Computed values

Formula	Symmetry	Case	Functional	Result
W4Co	I4/m	-	optPBE-vdW	density of states within about 0.4 eV of the Fermi level 0.943 states/eV per atom; spin polarisation near the Fermi level -14.82 %; largest spin moment on one atom 1.215 μB
monoclinic ordered CaHf0.5Ti0.5Sb2	No. 10	periodic 1/1 multilayer	r2SCAN-L	density of states within about 0.4 eV of the Fermi level 0.370 states/eV per atom
tetragonal ordered Hf0.5Ti0.5Pd3	No. 123	periodic 1/1 multilayer	LDA	density of states within about 0.4 eV of the Fermi level 0.738 states/eV per atom
tetragonal MnNiSe2	No. 115	-	optPBE-vdW	formation energy -0.31 eV/atom